DFT results

compound; case; functional; remark; log10 of the net rate per site in s⁻¹, ignoring competing reactions (150 °C); log10 of the net rate per site in s⁻¹, ignoring competing reactions (250 °C); log10 of the net rate per site in s⁻¹, ignoring competing reactions (350 °C)
a-Al2O3 (7.2 OH/nm²); "reaction Mo(CO)6 → Mo(CO)5* + CO at a full inhibitor layer of butylphosphonic acid (bound by BuPO3H2 + OH* → PC4H10O3* + H2O; 5.4 per nm²), less one molecule per cell,, surface cell area 1.11 nm², p = 10 Pa"; transition-state theory on ωB97M-V//r2SCAN+rVV10; "not checked against measurements; from a constrained structure, not a true saddle; one patch of a glass that a learned potential made; the final products' energy is unknown; the reference layer relaxed to a lower form; the slab has a lower form; with estimated vibrations"; -52.0; -42.1; -35.4
clean tungsten (110) surface; "reaction [CH3O3S]* + HfCl4 → Cl* + [CH3O3S]HfCl3* at a full inhibitor layer of methanesulfonic acid (bound by MeSO3H → CH3SO3* + ½ H2; 6.1 per nm²), surface cell area 1.48 nm², p = 10 Pa"; transition-state theory on optB88-vdW//r2SCAN+rVV10; "not checked against measurements; a product has no bond to the surface, and might desorb; with estimated vibrations"; -21.0; -17.2; -14.6